Computed values

When a neutral Te atom on Si's site in Cl-passivated Si(001)-(2×1) (surface cell area 2.36 nm²) is calculated with r²SCAN+rVV10 (remark: includes a rearrangement of the surface), the average bond length between Te in the outermost atomic layer and its host neighbors is 2.61 Å and the mean length of the Te atom's bonds to the host (in the third atomic layer (under a dimer row)) is 2.58 Å.